Calculated properties

formula & symmetry & system & theory & remark & result \\
\hline
zinc-blende CdTe & F-43m & Ni on Cd's site & r2SCAN+rVV10 with HSE06 band edges & such peaks were too low in GaN; this method missed its lab check on levels & vertical emission energy for radiative hole capture by the -1 state 1.00 eV \\
Cu & Fm-3m & Mn-S pair (Mn on Cu's site and S on Cu's site), 108-site supercell, 4.43 Å apart, on lattice sites 4.37 Å apart, sharing 2 host neighbours & PBEsol on rescaled r2SCAN geometries & the same calculation in r2SCAN missed its lab check on indium's pairs in Cu and Ag & binding energy of the complex (positive if association is favoured) 0.026 eV \\
the reaction cyclo[CCCHCH2CHCCHCH]* → CCHCH2CHCCHCHC* on Pt(111) & - & - & r2SCAN+rVV10//rev-vdW-DF2 & the same calculation in rev-vdW-DF2 missed its lab check & barrier height from the adsorbed reactant to the transition state 1.03 eV \\
the reaction MoOCl4(g) + 3 SiH4(g) → MoSi2(s) + SiCl4(g) + 5 H2(g) + H2O(g) & - & - & CCSD(T) with measured sublimation enthalpies and rev-vdW-DF2's formation energy of the solid & - & enthalpy change of the reaction at 298 K -6.03 eV \\